DFT results

With r²SCAN+rVV10, we obtain for Fm-3m Cu(100) on Fm-3m Ba2MgWO6(100) (remark: this method failed a lab check: work of separation) a work of separation of 1.18 J/m².
Calculations on MgAu (111) on top of PrSF (001) with r²SCAN+rVV10 (remark: this method failed a lab check: work of separation) yield a work of separation of 0.953 J/m².
With r²SCAN+rVV10, we obtain for NbSe2 (0001) on top of LiI (100) (remark: this method failed a lab check: work of separation) a work of separation of 0.239 J/m².
With r²SCAN+rVV10, we obtain for SrMg2Bi2 (0001) on top of PbTe (111), coincidence cell 3 a work of separation of 0.846 J/m², a shortest distance across of 2.85 Å and an interface dipole of -0.460 eV.
With r²SCAN+rVV10, we obtain for SmRh (110) on top of orthorhombic SrZrO3 (001) (remark: this method failed a lab check: work of separation) a work of separation of 1.91 J/m².
Calculations on Fm-3m ScS(100) on Fm-3m Cu(100), fit 3 with r²SCAN+rVV10 yield a work of separation of 1.65 J/m², a shortest distance across of 2.44 Å and a contact potential of -1.83 eV.
Calculations on Ni (100) on top of Au (111), coincidence cell 2 with r²SCAN+rVV10 yield a work of separation of 3.45 J/m², a shortest distance across of 2.58 Å and a contact potential of -0.227 eV.
With r²SCAN+rVV10, we obtain for Zr (0001) on top of InSb (111)A (remark: this method failed a lab check: work of separation) a work of separation of 2.44 J/m².
With r²SCAN+rVV10, we obtain for SrBr2 (001) on top of cubic ZnS (100) a work of separation of 0.860 J/m², a shortest distance across of 2.48 Å and an interface dipole of -1.77 eV.
Calculations on Mo2N (001) on top of Au (100) with r²SCAN+rVV10 yield a work of separation of 2.85 J/m², a shortest distance across of 2.42 Å and a contact potential of -1.40 eV.
With r²SCAN+rVV10, we obtain for tetragonal YSi2 (103) on top of Nb3B2 (100) a work of separation of 3.54 J/m², a shortest distance across of 2.02 Å and a contact potential of 0.933 eV.
Calculations on Fm-3m TiN(100) on P-6m2 NbN(10-10) with r²SCAN+rVV10 yield a work of separation of 3.51 J/m², a shortest distance across of 2.04 Å and a contact potential of -2.82 eV.
With r²SCAN+rVV10, we obtain for BaMg2Bi2 (0001) on top of BaSnO3 (110), coincidence cell 2 a work of separation of 1.30 J/m², a shortest distance across of 1.90 Å and an interface dipole of -1.12 eV.
Calculations on I222 Ag2BaSnS4(010) on P21/c Ba3P14(011) with r²SCAN+rVV10 yield a work of separation of 0.456 J/m², a shortest distance across of 2.53 Å and an interface dipole of 0.262 eV.
Calculations on InSe (0001) (P6_3/mmc) on top of Bi2Se3 (0001) with r²SCAN+rVV10 yield a work of separation of 0.276 J/m², a shortest distance across of 3.69 Å and an interface dipole of -0.0184 eV.
Calculations on TiRu (110) on top of CaTiO3 (100) with r²SCAN+rVV10 (remark: this method failed a lab check: work of separation) yield a work of separation of 2.37 J/m².